Simulation summary

amorphous In-Ga-Zn oxide (In:Ga:Zn = 1:3:2), O atom (of those within 4 Å) whose 1s level changes most at an O vacancy (charge +2) / r2SCAN with a full core hole (remark: such values missed their lab check; a learned potential made the glass; some sites include a lasting rearrangement of the glass) / variability (1 SD) of the shift in the intensity-weighted mean energy of the O K-edge absorption across 16 sites 0.28 eV / change in centroid energy of an atom's O K-edge absorption on introducing the defect, averaged over the 5 sites with a first coordination shell of 2 Ga and 1 Zn -0.09 eV / shift of the centroid of the O K-edge absorption (relative to the same atom without the defect, mean over the 3 sites where it's bonded to 3 Ga) -0.01 eV / shift of the centroid of the O K-edge absorption (relative to the same atom without the defect, mean over the 3 sites where it's bonded to 1 In, 2 Ga and 1 Zn) -0.14 eV
amorphous In-Ga-Zn oxide (In:Ga:Zn = 1:3:6), O atom (of those within 4 Å) whose 1s level changes most at an O vacancy (charge +2) / r2SCAN with a full core hole (remark: such values missed their lab check; a learned potential made the glass; some sites aren't minima in HSE06; some sites include a lasting rearrangement of the glass) / variability (1 SD) of the shift in the intensity-weighted mean energy of the O K-edge absorption across 17 sites 0.27 eV / change in centroid energy of an atom's O K-edge absorption on introducing the defect, averaged over the 3 sites with a first coordination shell of 2 Ga and 1 Zn -0.18 eV / shift of the centroid of the O K-edge absorption (relative to the same atom without the defect, mean over the 3 sites where it's bonded to 1 In, 1 Ga and 1 Zn) 0.00 eV / shift of the centroid of the O K-edge absorption (relative to the same atom without the defect, mean over the 4 sites where it's bonded to 1 In, 1 Ga and 2 Zn) 0.06 eV
a-InGaZnO (In:Ga:Zn = 4:1:1), hydroxyl's O at interstitial H (charge +1) / r2SCAN with a full core hole (remark: such values missed their lab check; a learned potential made the glass; some sites aren't minima in HSE06; some sites include a lasting rearrangement of the glass) / variability (1 SD) of the shift in the intensity-weighted mean energy of the O K-edge absorption across 16 sites 0.20 eV / shift of the centroid of the O K-edge absorption (relative to the same atom without the defect, mean over the 3 sites where it's bonded to 2 In) 1.08 eV / change in centroid energy of an atom's O K-edge absorption on introducing the defect, averaged over the 5 sites with a first coordination shell of 2 In and 1 Zn 1.06 eV / shift of the centroid of the O K-edge absorption (relative to the same atom without the defect, mean over the 5 sites where it's bonded to 3 In) 1.02 eV
a-InZnO (In:Zn = 1:3), O atom (of those within 4 Å) whose 1s level changes most at an O vacancy (charge 0) / LAK with a full core hole on r2SCAN geometries (remark: such values missed their lab check; a learned potential made the glass; most sites may ionize in a larger cell; some sites aren't minima in HSE06; some sites include a lasting rearrangement of the glass) / variability (1 SD) of the shift in the intensity-weighted mean energy of the O K-edge absorption across 16 sites 0.14 eV / change in centroid energy of an atom's O K-edge absorption on introducing the defect, averaged over the 3 sites with a first coordination shell of 3 In and 1 Zn -0.03 eV / change in centroid energy of an atom's O K-edge absorption on introducing the defect, averaged over the 8 sites with a first coordination shell of 1 In and 3 Zn -0.02 eV / shift of the centroid of the O K-edge absorption (relative to the same atom without the defect, mean over the 3 sites where it's bonded to 4 Zn) -0.03 eV
amorphous InGaZnO4 (cooled at 270 K/ps), hydroxyl's O at interstitial H (charge +1) / LAK with a full core hole on r2SCAN geometries (remark: such values missed their lab check; a learned potential made the glass; some sites include a lasting rearrangement of the glass) / variability (1 SD) of the shift in the intensity-weighted mean energy of the O K-edge absorption across 16 sites 0.31 eV / change in centroid energy of an atom's O K-edge absorption on introducing the defect, averaged over the 3 sites with a first coordination shell of 2 In and 1 Zn 0.99 eV / change in centroid energy of an atom's O K-edge absorption on introducing the defect, averaged over the 3 sites with a first coordination shell of 1 In and 1 Ga 1.09 eV / shift of the centroid of the O K-edge absorption (relative to the same atom without the defect, mean over the 3 sites where it's bonded to 1 In, 1 Ga and 1 Zn) 1.26 eV